Formula, System, Theory, Remark, C_Q(¹⁷O) [MHz], ηQ
amorphous InGaZnO4 (a-InGaZnO4), "O atom (bonded to 1 In, 1 Ga and 1 Zn; 3.44 Å from the defect) at an O vacancy holding one H (charge +1; as H on metal; the missing O was bonded to 3 In; nearest metals In at 2.0 Å, In at 2.1 Å, In at 2.3 Å, Zn at 3.1 Å and In at 3.1 Å)", DFT (r2SCAN), such values missed their lab check; a learned potential made the glass, 5.18, 0.79